DFT results

r²SCAN predicts that Zn2VN3 (Cmc21) has a B/G of 2.54, a longitudinal acoustic velocity of 6.94 km s⁻¹, a transverse speed of sound of 3.52 km s⁻¹, an average sound velocity of 3.95 km s⁻¹, a Debye temperature θD of 522 K and a minimum lattice thermal conductivity κ_min of 1.5 W/mK.
r²SCAN+rVV10 gives Ca4PI5 (C2/m) a B/G of 1.53, a longitudinal acoustic velocity of 3.37 km s⁻¹, a transverse speed of sound of 1.99 km s⁻¹, an average sound velocity of 2.21 km s⁻¹, a Debye temperature θD of 201 K and a minimum lattice thermal conductivity κ_min of 0.38 W/mK.
r²SCAN gives BaPtIn (C2/m) (remark: metallic, and in good metals electrons carry most of the heat) a B/G of 2.11, a longitudinal acoustic velocity of 2.63 km s⁻¹, a transverse speed of sound of 1.42 km s⁻¹, an average sound velocity of 1.58 km s⁻¹, a Debye temperature θD of 153 K and a minimum lattice thermal conductivity κ_min of 0.32 W/mK.
r²SCAN gives Ba2MgZn2 (C2/c) (remark: metallic, and in good metals electrons carry most of the heat) a B/G of 3.06, a longitudinal acoustic velocity of 2.72 km s⁻¹, a transverse speed of sound of 1.30 km s⁻¹, an average sound velocity of 1.46 km s⁻¹, a Debye temperature θD of 136 K and a minimum lattice thermal conductivity κ_min of 0.29 W/mK.
r²SCAN+U predicts that BaAg2NiF6 (P21/c) has a B/G of 5.62, a longitudinal acoustic velocity of 3.78 km s⁻¹, a transverse speed of sound of 1.43 km s⁻¹, an average sound velocity of 1.63 km s⁻¹, a Debye temperature θD of 195 K and a minimum lattice thermal conductivity κ_min of 0.60 W/mK.
r²SCAN gives LaCoRuSi2 (I-4m2) (remark: metallic, and in good metals electrons carry most of the heat) a B/G of 1.48, a longitudinal acoustic velocity of 5.81 km s⁻¹, a transverse speed of sound of 3.47 km s⁻¹, an average sound velocity of 3.84 km s⁻¹, a Debye temperature θD of 444 K and a minimum lattice thermal conductivity κ_min of 1.1 W/mK.
r²SCAN predicts that V4WMo (F-43m) (remark: metallic, and in good metals electrons carry most of the heat) has a B/G of 2.60, a longitudinal acoustic velocity of 6.15 km s⁻¹, a transverse speed of sound of 3.10 km s⁻¹, an average sound velocity of 3.48 km s⁻¹, a Debye temperature θD of 429 K and a minimum lattice thermal conductivity κ_min of 1.2 W/mK.
r²SCAN gives Ba4Sr2Pd (C2/m) (remark: metallic, and in good metals electrons carry most of the heat) a B/G of 1.71, a longitudinal acoustic velocity of 2.30 km s⁻¹, a transverse speed of sound of 1.32 km s⁻¹, an average sound velocity of 1.47 km s⁻¹, a Debye temperature θD of 114 K and a minimum lattice thermal conductivity κ_min of 0.19 W/mK.
r²SCAN gives CaYIn6 (P4/mmm) (remark: metallic, and in good metals electrons carry most of the heat) a B/G of 1.92, a longitudinal acoustic velocity of 3.56 km s⁻¹, a transverse speed of sound of 1.98 km s⁻¹, an average sound velocity of 2.20 km s⁻¹, a Debye temperature θD of 224 K and a minimum lattice thermal conductivity κ_min of 0.49 W/mK.
r²SCAN+rVV10 predicts that CaAl2I8 (C2/m) has a B/G of 1.93, a longitudinal acoustic velocity of 1.93 km s⁻¹, a transverse speed of sound of 1.07 km s⁻¹, an average sound velocity of 1.19 km s⁻¹, a Debye temperature θD of 102 K and a minimum lattice thermal conductivity κ_min of 0.19 W/mK.
r²SCAN gives Mg2AlCr3S8 (R-3m) a B/G of 2.35, a longitudinal acoustic velocity of 6.69 km s⁻¹, a transverse speed of sound of 3.49 km s⁻¹, an average sound velocity of 3.90 km s⁻¹, a Debye temperature θD of 437 K and a minimum lattice thermal conductivity κ_min of 1.1 W/mK.
r²SCAN predicts that MgCrSe2 (P4/mmm) (remark: metallic, and in good metals electrons carry most of the heat) has a B/G of 1.59, a longitudinal acoustic velocity of 5.24 km s⁻¹, a transverse speed of sound of 3.07 km s⁻¹, an average sound velocity of 3.40 km s⁻¹, a Debye temperature θD of 375 K and a minimum lattice thermal conductivity κ_min of 0.87 W/mK.
r²SCAN+rVV10 predicts that SrSn2As2 (R-3m) has a B/G of 1.35, a longitudinal acoustic velocity of 4.08 km s⁻¹, a transverse speed of sound of 2.49 km s⁻¹, an average sound velocity of 2.75 km s⁻¹, a Debye temperature θD of 271 K and a minimum lattice thermal conductivity κ_min of 0.55 W/mK.
r²SCAN gives Hf4FeRh3 (P4/mmm) (remark: metallic, and in good metals electrons carry most of the heat) a B/G of 3.33, a longitudinal acoustic velocity of 4.27 km s⁻¹, a transverse speed of sound of 1.98 km s⁻¹, an average sound velocity of 2.23 km s⁻¹, a Debye temperature θD of 259 K and a minimum lattice thermal conductivity κ_min of 0.70 W/mK.
r²SCAN gives ZrNi4Pd (F-43m) (remark: metallic, and in good metals electrons carry most of the heat) a B/G of 2.08, a longitudinal acoustic velocity of 5.93 km s⁻¹, a transverse speed of sound of 3.21 km s⁻¹, an average sound velocity of 3.58 km s⁻¹, a Debye temperature θD of 456 K and a minimum lattice thermal conductivity κ_min of 1.3 W/mK.
r²SCAN predicts that Zr4SnS8 (R-3m) (remark: metallic, and in good metals electrons carry most of the heat) has a B/G of 1.42, a longitudinal acoustic velocity of 4.61 km s⁻¹, a transverse speed of sound of 2.78 km s⁻¹, an average sound velocity of 3.07 km s⁻¹, a Debye temperature θD of 317 K and a minimum lattice thermal conductivity κ_min of 0.68 W/mK.
r²SCAN+rVV10 gives Rb2SeCl6 (Fm-3m) a B/G of 1.77, a longitudinal acoustic velocity of 3.25 km s⁻¹, a transverse speed of sound of 1.84 km s⁻¹, an average sound velocity of 2.05 km s⁻¹, a Debye temperature θD of 203 K and a minimum lattice thermal conductivity κ_min of 0.43 W/mK.
r²SCAN gives GdWN3 (P21/m) a B/G of 2.39, a longitudinal acoustic velocity of 5.09 km s⁻¹, a transverse speed of sound of 2.64 km s⁻¹, an average sound velocity of 2.96 km s⁻¹, a Debye temperature θD of 351 K and a minimum lattice thermal conductivity κ_min of 0.92 W/mK.
r²SCAN gives IrPd5Al6 (Immm) (remark: metallic, and in good metals electrons carry most of the heat) a B/G of 3.58, a longitudinal acoustic velocity of 5.34 km s⁻¹, a transverse speed of sound of 2.41 km s⁻¹, an average sound velocity of 2.71 km s⁻¹, a Debye temperature θD of 335 K and a minimum lattice thermal conductivity κ_min of 0.97 W/mK.
r²SCAN gives Pd4Cu3Bi (P4/mmm) (remark: metallic, and in good metals electrons carry most of the heat) a B/G of 3.59, a longitudinal acoustic velocity of 4.23 km s⁻¹, a transverse speed of sound of 1.91 km s⁻¹, an average sound velocity of 2.15 km s⁻¹, a Debye temperature θD of 260 K and a minimum lattice thermal conductivity κ_min of 0.74 W/mK.
r²SCAN+rVV10 predicts that Ge3AsP2 (C2/m) has a B/G of 1.29, a longitudinal acoustic velocity of 3.95 km s⁻¹, a transverse speed of sound of 2.44 km s⁻¹, an average sound velocity of 2.69 km s⁻¹, a Debye temperature θD of 285 K and a minimum lattice thermal conductivity κ_min of 0.62 W/mK.
r²SCAN predicts that FeRhIr (P3m1) (remark: metallic, and in good metals electrons carry most of the heat) has a B/G of 2.26, a longitudinal acoustic velocity of 5.28 km s⁻¹, a transverse speed of sound of 2.79 km s⁻¹, an average sound velocity of 3.12 km s⁻¹, a Debye temperature θD of 390 K and a minimum lattice thermal conductivity κ_min of 1.1 W/mK.
r²SCAN gives YNbRh2Bi2 (Pmn21) a B/G of 2.29, a longitudinal acoustic velocity of 4.30 km s⁻¹, a transverse speed of sound of 2.26 km s⁻¹, an average sound velocity of 2.53 km s⁻¹, a Debye temperature θD of 267 K and a minimum lattice thermal conductivity κ_min of 0.62 W/mK.
r²SCAN predicts that Zr2Ga (P-62m) (remark: metallic, and in good metals electrons carry most of the heat) has a B/G of 1.95, a longitudinal acoustic velocity of 5.26 km s⁻¹, a transverse speed of sound of 2.91 km s⁻¹, an average sound velocity of 3.24 km s⁻¹, a Debye temperature θD of 351 K and a minimum lattice thermal conductivity κ_min of 0.82 W/mK.